Task: estimate the r²SCAN result for the (10-11) surface of Pd₃Se₂ (#155).
Answer: surface energy 0.6 J/m²

Task: estimate the r2SCAN+rVV10 result for LaMg2 (P-62m).
Answer: net magnetic moment 0.0 μB per atom

Task: estimate the r2SCAN+U result for Mn2HfSe6 (P-3m1).
Answer: shear modulus 15 GPa and Young's modulus 37 GPa

Q: What does r²SCAN give for Sc2Ti2O7 (Fd-3m)?
A: The volume is 11 Å³ per atom.